WCa3O6 (space group C2/m) | r²SCAN | stiffness coefficient c44 88.6 GPa | stiffness coefficient c55 64.8 GPa | stiffness coefficient c66 24.3 GPa | stiffness coefficient c15 -1.8 GPa | stiffness coefficient c25 -11.0 GPa | stiffness coefficient c35 -29.4 GPa
Cr8Ta3Ti (space group R3m) | r²SCAN | optical reflectivity R at 450 nm 65 % | optical reflectivity R at 550 nm 66 % | optical reflectivity R at 633 nm 66 % | optical reflectivity R at 650 nm 66 %
YCeTl2S4 (space group P2/m) | r²SCAN+rVV10 | m_e* (2° from [001]) 2.9 m0 | electron effective mass m_e* along the b direction 3.8 m0 | electron effective mass at 2° from the normal to the bc plane 6.3 m0
Ag3SeF (space group P21/c) | r²SCAN | ΔE_hull 0.0 meV/atom | cohesive energy (E_coh) 2.98 eV/atom | D_calc 7.83 g/cm3
FeTaTi3 (space group C2/m) | r²SCAN | plasma frequency ω_p 2.88 eV | v_F,rms 2.10 ×10⁵ m/s | ρ·λ 13.9 ×10⁻¹⁶ Ω m² | smallest principal plasma frequency 1.87 eV | maximum Drude plasma frequency 4.16 eV | resistivity scaling figure of merit ρλ for the best axis 7.36 ×10⁻¹⁶ Ω m²
C10H14Cl2CoN2O2 (space group P-1) | r²SCAN+rVV10 | stiffness coefficient c24 0.7 GPa | stiffness coefficient c25 -2.1 GPa | stiffness coefficient c26 -3.8 GPa | stiffness coefficient c34 0.4 GPa | stiffness coefficient c35 -1.3 GPa | stiffness coefficient c36 0.2 GPa
Ti2Sb (space group P4/nmm) | r²SCAN | ΔE_f -0.53 eV/atom
Pd2ZrSi2 (space group I4/mmm) | r²SCAN | atomic volume 15.8 Å³/atom
ZnNa2GeBr6 (space group R3) | r²SCAN+rVV10 | ⟨V_Bader⟩(Na) 9.6 Å^3 | ⟨V_Bader⟩(Zn) 16.6 Å^3 | ⟨V_Bader⟩(Ge) 19.6 Å^3 | ⟨V_Bader⟩(Br) 39.8 Å^3
PtK3H5 (space group P4/mbm) | r²SCAN | shear modulus μ 10.7 GPa | Young's modulus 27.2 GPa | Poisson coefficient 0.27 | D_calc 3.41 g/cm3 | bulk modulus 19.5 GPa | elastic anisotropy index Aᵁ 0.29
Y13Gd3O24 (space group C2) | r²SCAN | 300 K effective density of valence-band states N_V 3.7e+20 cm^-3 | valence-band separation E_v1 − E_v2 within the VBM spin channel 0.00 eV | absolute energy difference between the majority- and minority-spin VBMs 0.05 eV
TiZrBa2N4 (space group P4mm) | r²SCAN | density of states effective mass for electrons 1.1 m0 | conduction band effective density of states N_c at 300 K 2.9e+19 cm^-3 | energy distance from the lowest conduction band to the next 0.59 eV | effective hole mass 0.69 m0 | hole DOS effective mass 3.1 m0 | 300 K effective density of valence-band states N_V 1.4e+20 cm^-3
Pt2La6C (space group P2_1/c) | r²SCAN | worst-axis resistivity scaling figure of merit ρ_0 × λ 34.8 ×10⁻¹⁶ Ω m² | transport spin polarisation 6 %
Sr8Bi5S (space group I-4) | r²SCAN+rVV10 | electric field gradient (EFG) V_zz at sulfur nuclei 2.06 ×10²¹ V/m² | EFG asymmetry parameter η at the S site 0.00 | abs(C_Q) for S 3.46 MHz | highest nuclear quadrupole resonance frequency of sulfur 1.73 MHz
Cs2TmTe3O12 (space group R-3m) | r²SCAN | total spin moment without the 4f contribution (with SOC) 1.00 μB per formula unit
BaAg2AlTe4 (space group I-42m) | r²SCAN+rVV10 | electric field gradient (EFG) V_zz at silver nuclei 8.25 ×10²¹ V/m² | EFG asymmetry parameter η at the Ag site 0.00 | electric field gradient (EFG) V_zz at barium nuclei -1.29 ×10²¹ V/m² | EFG asymmetry parameter η at the Ba site 0.00 | abs(C_Q) for Ba 7.39 MHz | highest nuclear quadrupole resonance frequency of barium 3.69 MHz